Computed values

We ran r2SCAN molecular dynamics on the recoil ejection of GaCl from the surface of clean GaAs(110) surface after addition of 3.0 Cl/nm² (collective outward surface-normal recoil of 5.882 eV on GaCl with its co-shared ligands, 3 Ga-As and 1 Cl-Ga substrate bonds, Ga 1.91 Å below the highest atom, 1.35 nm² cell, 0 K, one trajectory) and found that its normal kinetic energy of GaCl at 232.96 fs is 0.30 eV.